Crystal	Case	Functional	Remark	Result
solid Zr(C7H7)(C5H5) (C7H7 has SMILES C1=CC=C[CH-]C=C1)	orthorhombic molecular crystal, Pnma (No. 62), Z = 4	rev-vdW-DF2	-	crystal density 1.741 g/cc; lattice constant along the shortest cell axis 8.208 Å; second-smallest lattice parameter, median(a, b, c) 10.479 Å; lattice constant along the longest cell axis 10.979 Å; lowest zone-center optical phonon frequency 25 cm-1
Al2O3/InP(001) stack (In-terminated substrate)	Al atom (bonded to 6 O at 1.84 to 2.00 Å; 2.1 Å into the amorphous Al2O3 from the interface) in a stack	HSE06 hybrid DFT	one small model of the interface	ground-state Al partial charge from intrinsic atomic orbitals 1.27 e
amorphous SiOC (9 at.% C, no H, modeled as Si42C10O64)	reaction Si-C + NH3 → Si-NH2 + H-C of one molecule with one Si-C bond, at one 1.94 Å bond picked for a low transition state, with the attacked Si bonded to 3 O and 1 C, and the leaving C to 4 Si at angles of 106°, 110° and 114° to the bond, in the product	r2SCAN+rVV10	the glass is a bond-switching model	Si–C distance (attacked atom to leaving atom) 3.28 Å; distance between the attacked Si and the N of the molecule 1.69 Å; d(N_molecule–H_transferred) 2.53 Å; distance between the leaving C and the transferred H 1.09 Å
Ga-Zn-O in the amorphous phase (Ga:Zn at. ratio 2:1)	O atom (bonded to 2 Ga and 1 Zn; 3.83 Å from the defect) at interstitial H (charge -1; as a hydroxyl; nearest metals Ga at 2.5 Å, Ga at 2.5 Å, Zn at 2.9 Å, Ga at 3.0 Å and Ga at 3.2 Å)	r2SCAN meta-GGA	not checked against measurements; a learned potential made the glass; metals trap two of the electrons, and in HSE06 such forms are almost never as stable as charge +1; includes a lasting rearrangement of the glass; without the cell's charged background, about 0.2 eV higher per unit of positive charge; with the core hole its sign may differ	O 1s XPS binding energy shift (initial-state approximation) referenced to the mean of all O sites in the defect-free film -0.04 eV; initial-state O 1s core-level shift (CLS) from the same atom's binding energy in the pristine structure -0.25 eV
the reaction AlHCl2* → AlCl2* + H* on Ru(0001)	-	harmonic transition-state theory on optB88-vdW//rev-vdW-DF2	the same calculation in rev-vdW-DF2 missed its lab check on barriers	200 °C forward rate constant, log10(k/s⁻¹) 12.7; 300 °C forward rate constant, log10(k/s⁻¹) 12.9; 400 °C forward rate constant, log10(k/s⁻¹) 13.0; log10 of the site-normalized backward rate constant in s⁻¹ at unit coverages, 300 °C 13.1; log10 of the reaction probability per gas-surface collision at 300 °C 0.0
bare CoSi2(111), ending in a Si-Co-Si trilayer	C atom (bonded to 3 H and N) of intact adsorbed MeNH2, coverage 0.91 per nm²	r2SCAN ΔSCF on r2SCAN+rVV10 geometries	not checked against measurements	core-level C 1s binding-energy shift (relative to C bonded to 3 H and N in gaseous MeNH2, after adding the adsorbate-free surface's work function) -0.08 eV; initial-state part of the C 1s shift (relative to C bonded to 3 H and N in gaseous MeNH2, after adding the adsorbate-free surface's work function) 2.31 eV; final-state (screening) part of the C 1s shift (relative to C bonded to 3 H and N in gaseous MeNH2, after adding the adsorbate-free surface's work function) -2.39 eV
amorphous InGaZnO4 with a low mass density of 5.53 g cm⁻³	O atom (bonded to 1 In, 1 Ga and 1 Zn at 1.81 to 2.08 Å), defect-free, melt-quenched sample 6	LAK on r2SCAN geometries	such values missed their lab check; a learned potential made the glass	¹⁷O QCC (C_Q) 3.64 MHz
fcc iridium	geometry optimized at the r²SCAN level	r2SCAN + Boltzmann transport with a constant mean free path	not checked against measurements	three-axis average of the transverse orbital MR at a field-mean free path product of 100 T nm 0.43 %; three-axis average of the transverse orbital MR at a field-mean free path product of 1000 T nm 15 %; orbital contribution to the longitudinal magnetoresistance at Bλ = 100 T nm, averaged over x, y and z 0.15 %; orbital contribution to the longitudinal magnetoresistance at Bλ = 1000 T nm, averaged over x, y and z 5.9 %
Si2 adsorbed on Si-terminated C54-TiSi2(111)	-	r2SCAN+rVV10//rev-vdW-DF2	the same calculation in rev-vdW-DF2 missed its lab check	formation energy (reference species: SiH4(g), H2(g)) -0.13 eV
amorphous Ta2O5 with 4.7 OH per nm²	reaction O-[C5H13O2Si]* + Ru(EtCp)2 → O-Ru(EtCp)* + [C5H13O2Si]EtCp (Ru(EtCp)2 = bis(ethylcyclopentadienyl)ruthenium) at a full inhibitor layer of trimethoxy(propyl)silane (bound by Si(nPr)(OMe)3 + H* → SiC5H13O2* + CH4O; 1.6 per nm²), 1.27 nm² cell, gas at 10 Pa	transition-state theory on HSE06-D3(BJ)//r2SCAN+rVV10	not checked against measurements; a higher saddle may lie on the way; from a constrained structure, not a true saddle; one patch of a glass that a learned potential made; the products lie above the transition state; the slab has a lower form; with estimated vibrations	log k (base 10, k in s⁻¹) for the surface reaction from the adsorbed state at 250 °C -32.4
gas-phase reaction GaCl2(NHiPr) → GaCl2(NH2) + propene	-	transition-state theory on ωB97M-V//PBE0-D3(BJ)	not checked against measurements; the program warned about an electronic state	log10 of the high-pressure-limit unimolecular rate constant k∞ in s⁻¹ at 200 °C -23.0; log10 of the high-pressure-limit unimolecular rate constant k∞ in s⁻¹ at 300 °C -16.6; log10 of the high-pressure-limit unimolecular rate constant k∞ in s⁻¹ at 400 °C -12.1
Ga replacing one Rh atom at a depth of 3.3 Å in Si-terminated RhSi(011) (MnP structure)	c > a > b cell setting	rev-vdW-DF2	a whole plane shifted sideways, so it may depend on the slab's size	z(Ga) − z(top atoms of clean surface) -3.15 Å; Ga offset from the lattice site 0.18 Å; distance between Ga and the closest Si atom 2.54 Å; distance between Ga and the closest Rh atom 2.68 Å; Bader charge on Ga 0.38 e; maximum atomic displacement d_max in the host 0.36 Å
the reaction SiH2N(C(CH3)(NCH3))(CH3)* → SiHN(C(CH3)(NCH3))(CH3)* + H* on Si-terminated NiSi2(111)	-	RPBE//rev-vdW-DF2	-	activation barrier relative to the adsorbed reactant 0.55 eV
dissociation of adsorbed Pt(CO) into adsorbed Pt and CO on the Si-terminated (011) surface of PtSi (lattice parameters b < a < c)	-	harmonic transition-state theory on optB88-vdW//rev-vdW-DF2	the same calculation in rev-vdW-DF2 missed its lab check on barriers	200 °C forward rate constant, log10(k/s⁻¹) -3.3; 300 °C forward rate constant, log10(k/s⁻¹) -0.5; 400 °C forward rate constant, log10(k/s⁻¹) 1.4; log10 of the site-normalized backward rate constant in s⁻¹ at unit coverages, 300 °C 11.6
a shorted capacitor of polar (Pca21) ZrO2 (001) between V-ended VN(111) electrodes	8 cation planes thick, rock-salt VN strained to fit the film, abrupt single-domain model, polarization counted from cubic fluorite, at the interface that the polarization points toward	r2SCAN+rVV10	not checked against measurements; the electrode is strained by up to 5.0%	d_int (last cation plane of the film to first plane of the electrode) 2.49 Å; first-layer buckling of the electrode 0.32 Å; area-normalized Bader charge of the adjacent half-electrode 1.55 e/nm²; average net Bader charge of the outermost O in the film -1.33 e; z(outermost O) − z(outermost cations) in the film (z pointing outward) 1.04 Å
near-interface regular Al–O bond, a-Al2O3 on a-InGaZn4O7	0.9 Å into the amorphous Al2O3 from interface 1, total charge 0, reaction: Al-O + H2 → Al-H + H-O	r2SCAN meta-GGA	one path at one site in one model; the reactants have a lower arrangement; not checked against measurements	forward activation energy 0.89 eV; energy of the final state relative to the initial state 0.50 eV
Br-substituted 2H-WS2 (P63/mmc, 2.08% of S replaced, N_Br = 7.7×10²⁰ cm⁻³)	layered crystal in bulk form, neutral dopant superlattice, r2SCAN+rVV10 cell parameters of the undoped host, SOC excluded	LAK on r2SCAN+rVV10 geometries	not checked against measurements; its carriers are neither clearly free nor bound	theoretical doping-induced band gap change between the host-like band edges -0.057 eV
phosphosilicate glass (PSG) with P:Si = 1:8 (Si32P4O74 model)	reaction P-O + HCl → P-Cl + H-O of one molecule with one P-O bond, at one 1.58 Å bond picked for a low transition state, with the attacked P bonded to 4 O, and the leaving O to 1 P and 1 Si at an angle of 137° to the bond, with the molecule beside it, before it reacts	r2SCAN+rVV10	the glass is a bond-switching model	Bader effective charge of the P being attacked 3.78 e; Bader charge q(O) of the leaving atom -1.59 e; Bader charge on the Cl atom of the molecule -0.48 e; q_Bader(transferred H) 0.44 e
tetragonal (P42/nmc) ZrO2	clamped to the polar phase's (011) plane at -1% biaxial strain, in its own lowest orientation	r2SCAN meta-GGA	the same calculation in r2SCAN+rVV10 missed its lab check	mean static dielectric constant at fixed strain 62.9; static permittivity normal to the film at fixed strain, with its fourfold axis in the film's plane 117.1; smallest principal component of the clamped static dielectric tensor 17.9; second-largest principal static permittivity at constant strain 53.6; highest principal static k value at fixed strain 117.1
gaseous SOBr	name: bromooxosulfur	ωB97M-V//ωB97X-D3(BJ)	-	contribution of sulfur 3p atomic orbitals to the molecular orbital that loses an electron on vertical ionization 53 %; contribution of oxygen 2p atomic orbitals to the molecular orbital that loses an electron on vertical ionization 32 %; contribution of bromine 4p atomic orbitals to the molecular orbital that loses an electron on vertical ionization 14 %; root-mean-square (RMS) radius of the orbital from which the electron is removed in vertical ionization 1.6 Å
the aqueous equilibrium [TiOCl2(H2O)3] + Cl⁻ + H⁺ ⇌ [TiCl3(OH)(H2O)2] + H2O	-	r2SCAN-D4/SMD//B3LYP-D4 with 12 explicit outer waters	not checked against measurements, and ωB97M-V/SMD's mean absolute error on binding constants is 1.8 log units	log K value for the reaction at 25 °C -3.3
complexation of aqueous Ti(OH)4(H2O)2 by C2H2O4 to form Ti(C2O4)(OH)2(H2O)2 plus 2 H2O	ligand, in any protonation state: oxalate	PBE0-D3(BJ)/SMD//B3LYP-D4 with 12 explicit outer waters	not checked against measurements, and ωB97M-V/SMD's mean absolute error on binding constants is 1.8 log units	log K value for the reaction at 25 °C 13.7
polar o-HfO2 with 3.12% of the cations replaced by Sr and 1.56% of the O sites left vacant as compensation	(001) film with εxx = εyy = -1% in the film plane, one Hf31SrO63 SQS supercell, homogeneous reversal, former spacer layers carrying the polarization afterwards and former polar layers acting as spacers	DFT-LDA	not checked against measurements	ΔEsw (switching barrier) 77.3 meV per formula unit; energy of the switched state referenced to the as-built state, dopants staying on the same sites 26.3 meV per formula unit; c-axis spontaneous polarization, half the polarization change on switching 54.9 μC cm⁻²
CH3CHCH adsorbed at the Ru/Si-terminated (110) face of CsCl-type RuSi	-	r2SCAN+rVV10//rev-vdW-DF2	the same calculation in rev-vdW-DF2 missed its lab check	formation energy (reference species: CH4(g), H2(g)) 2.57 eV
adsorbate-free Si(100) with buckled Si-Si dimers in a p(2×2) arrangement	N atom (in C9H24HfN3; bonded to 2 C and Hf, and to Si of the surface) of the adsorbed product of the step Hf(NEtMe)4 → Hf(NEtMe)3* + NEtMe*, θ = 0.85 nm⁻²	r2SCAN on r2SCAN+rVV10 geometries	the product may have lower forms	Bader effective charge of nitrogen in the ground state -1.53 e; final-state partial charge on N from Bader analysis, including the charge of the core hole -1.34 e; adsorbate's uptake of Bader electrons in response to core ionisation (overstates the charge transfer) 0.27
gaseous SeH(NMe2)	-	PBE0-D3(BJ)	-	dipole moment 1.41 D; HOMO level -6.68 eV; theoretical ε_LUMO − ε_HOMO 6.30 eV; ZPE 236.0 kJ/mol; entropy at 298 K and standard pressure 319 J/(mol K); harmonic ν̃ of the most intense IR band 2967 cm-1
F-covered monoclinic HfO2(-111), 18.3 F atoms/nm²	reaction Hf* + 4 F* + 4 CH3OH(g) → Hf vacancy + Hf(OCH3)4(g) + 4 HF(g) at a top Hf atom (originally bonded to already come out onto the surface, 6.3 Å from its site, and has 6 F), on a reconstructed surface, cell area 1.31 nm²	ωB97M-V//r2SCAN+rVV10	r2SCAN+rVV10 missed its lab check on which materials etch; the surface has many rebuilt forms, and lower ones may exist; the surface is metastable, as it has a lower form	overall reaction energy per removed atom 4.73 eV
gas-phase ligand exchange Ir(acac)(cod) + Si2H6 → IrH(cod) + CH3C(O)CHC(CH3)OSiH2SiH3	acac: acetylacetonate, cod: 1,5-cyclooctadiene	ωB97X-D3(BJ)	-	ΔSTS (298 K, 1 bar, singlet, step 1 of 2, vs. separated reactants) -176.9 J/(mol K); change in zero-point energy from the free reactants to the transition state of step 1 of 2 on the singlet surface 6.0 kJ/mol
metal–ferroelectric–metal stack (P4mm KNbO3 (001) film, CoAl (001) electrodes with Co termination, short-circuited)	17 cation-containing layers, KO facing the electrodes, CoAl of CsCl type strained into registry with the film, atomically abrupt, monodomain	PBEsol with a finer k-mesh on r2SCAN+rVV10 geometries	the same calculation in r2SCAN+rVV10 missed its lab check; sensitive to spin; carriers spilled into the film in r2SCAN+rVV10, so barriers and fields reflect a pinned band edge, not the interface; includes any change in the interface's bonding	n-type Schottky barrier for P away from the electrode relative to P toward it 0.57 eV
Ga-Zn-O in the amorphous phase (Ga:Zn at. ratio 5:1)	O atom (bonded to 2 Ga and 1 Zn; 3.70 Å from the defect) at an O vacancy (charge 0; the missing O was bonded to 2 Ga and 2 Zn; nearest metals Ga at 1.5 Å, Ga at 1.7 Å, Zn at 2.5 Å, Zn at 2.6 Å and Ga at 3.3 Å)	HSE06 on r2SCAN geometries	such values missed their lab check; a learned potential made the glass	¹⁷O QCC (C_Q) 4.48 MHz
MoCl4 on Cl-precovered Mo(110) (5.3 Cl/nm²)	surface cell area 1.12 nm²	RPBE//rev-vdW-DF2	the same calculation in rev-vdW-DF2 missed its lab check on clean surfaces; the layer rearranges into a higher form than its reference, and a lower one may exist; it may split as it lands	energy of adsorption (negative = exothermic) -1.64 eV
the gas-phase dissociation ZnMe(dmp) → ZnMe + dmp	dmp: 3-dimethylaminopropyl	B2GP-PLYP-D3(BJ)//ωB97X-D3(BJ)	not checked against measurements	bond dissociation energy (BDE) at 0 K 3.31 eV